Computed values

RPBE gives the (0001) surface of Ru3Ga [P63/mmc] (8.7 Å film) a net magnetic moment of 0.14 μB/atom. DFT (PBEsol) predicts that L12 MnPt3 (111) [Pm-3m] (film thickness 4.5 Å) (remark: doubtful) has a net magnetic moment of 1.17 μB/atom. DFT (r2SCAN) predicts that the (111) surface of L12 Pt3Fe [Pm-3m] (8.9 Å film) (remark: not the ground state; doubtful) has a net magnetic moment of 1.12 μB/atom. DFT (PBEsol) gives TcNi3 [Pm-3m] a net magnetic moment of 0.37 μB/atom.